[HSE] wurtzite GaN [No. 186], complex of an interstitial H atom and a missing Ga atom, charge 0, spin 1, about Cs symmetry, nucleus: Ga with 4 N at 1.89 to 1.98 Å, 4.7 Å from the atom with the most spin (remark: the isotropic part lacks core polarization): principal ⁶⁹Ga hyperfine value (smallest in size) = -7.33 MHz, principal ⁶⁹Ga hyperfine value (middle in size) = -9.67 MHz, principal ⁶⁹Ga hyperfine value (largest in size) = -9.92 MHz
[HSE] InGaZnO4 [No. 10], complex of a missing In atom and W substituting for In, Ga and Zn ordered in rows, charge +1, spin 1/2, on the In site with 6 O at a mean 2.19 Å and the In site with 6 O at a mean 2.19 Å, about C1 symmetry, nucleus: Ga with 5 O at 1.87 to 2.16 Å, 4.78 Å from the atom with the most spin (remark: the isotropic part lacks core polarization): principal ⁶⁹Ga hyperfine value (smallest in size) = -2.87 MHz, principal ⁶⁹Ga hyperfine value (middle in size) = -3.49 MHz, principal ⁶⁹Ga hyperfine value (largest in size) = -3.55 MHz
[HSE] beta-Ga2O3 [No. 12], oxygen–gallium divacancy, charge 0, spin 1/2, on the Ga site with 4 O at a mean 1.84 Å and the O site with 3 Ga at a mean 1.91 Å, about Cs symmetry, nucleus: Ga with 4 O at 1.82 to 1.87 Å, 4.29 Å from the atom with the most spin (remark: the isotropic part lacks core polarization): principal ⁶⁹Ga hyperfine value (smallest in size) = -3.15 MHz, principal ⁶⁹Ga hyperfine value (middle in size) = -4.30 MHz, principal ⁶⁹Ga hyperfine value (largest in size) = -4.33 MHz
[HSE] zinc-blende GaAs [F-43m], vacancy of As next to a vacancy of Ga, charge +1, spin 1/2, about Cs symmetry, nucleus: Ga with 4 As at 2.44 to 2.48 Å, 2.45 Å from the atom with the most spin, mean of 2 alike (remark: sensitive to the k-mesh; the isotropic part lacks core polarization): principal ⁶⁹Ga hyperfine value (smallest in size) = -23.3 MHz, principal ⁶⁹Ga hyperfine value (middle in size) = -43.3 MHz, principal ⁶⁹Ga hyperfine value (largest in size) = -46.7 MHz
[HSE] zinc blende GaP, missing Ga atom, charge 0, spin 3/2, about Td symmetry, nucleus: Ga with 4 P at 2.36 Å, 7.16 Å from the atom with the most spin, mean of 4 alike (remark: the isotropic part lacks core polarization): principal ⁶⁹Ga hyperfine value (smallest in size) = -0.71 MHz, principal ⁶⁹Ga hyperfine value (middle in size) = -0.76 MHz, principal ⁶⁹Ga hyperfine value (largest in size) = -0.76 MHz